Computed values

bismuth magnesium telluride Bi2Mg8Te5 in #5, (30-1) face by r2SCAN+rVV10 → surface energy 0.47 J/m^2
CoWO3(SeO4) in #31 by r2SCAN+U+rVV10 → E(lowest non-FM order) − E(FM) -9 meV per magnetic atom
Ca2Fe3RuSi4 in P1 by DFT-r2SCAN → calculated E_gap 0.00 eV
intermetallic Mn2PdPt in #65 by DFT-r2SCAN → formation enthalpy -0.67 eV per atom